amorphous form of Ga2O3, O atom (bonded to 3 Ga; 3.48 Å from the defect) at interstitial H (charge -1; as a hydroxyl; nearest metals Ga at 2.5 Å, Ga at 2.6 Å, Ga at 2.6 Å, Ga at 2.7 Å and Ga at 3.0 Å); LAK on r2SCAN geometries (remark: such values missed their lab check; a learned potential made the glass; metals trap two of the electrons, and in HSE06 such forms are almost never as stable as charge +1); quadrupole coupling C_Q of ¹⁷O: 5.26 MHz
amorphous Ga-Zn oxide (Ga:Zn = 1:2), O atom (bonded to 1 Ga and 2 Zn; 3.09 Å from the defect) at interstitial H (charge -1; as H on metal; nearest metals Zn at 1.6 Å, Zn at 1.6 Å, Zn at 2.6 Å, Zn at 2.8 Å and Zn at 3.5 Å); LAK on r2SCAN geometries (remark: such values missed their lab check; a learned potential made the glass; usually not the lowest form at this charge; includes a lasting rearrangement of the glass); quadrupole coupling C_Q of ¹⁷O: 4.38 MHz